DFT results

- SnSTe, nanosheet, lattice parameters set to MoSTe values: rev-vdW-DF2 (remark: doubtful) electron work function 6.41 eV
- VHfSe2Te2, nanosheet, lattice parameters set to HfTaSe2Te2 values: DFT-PBE (remark: doubtful) electron work function 4.91 eV